Calculated properties

* tetragonal TaNb4Mo5 [No. 123]: DFT (LDA) (remark: doubtful: it includes the strain energy of another functional's geometry) energy of formation -0.11 eV/atom
* rhombohedral B2Al3P5 [No. 160]: PET-OMat-S (machine-learned potential) shear modulus (Hill average) 59.53 GPa, Young's modulus (Hill average) 148.9 GPa, elastic constant C11 170.6 GPa, elastic constant C12 49.56 GPa, elastic constant C13 56.70 GPa, elastic constant C33 243.7 GPa
* monoclinic CaPdGe [No. 14], lattice fixed to that of CaPdSi: DFT (r2SCAN) bulk modulus 82 GPa
* orthorhombic Pt2CuAl [No. 65]: TM density of states within about 0.2 eV of the Fermi level 0.294 states/eV per atom, mean Fermi velocity 7.627 10⁵ m/s, energy relative to the P4/mmm structure 42.70 meV/atom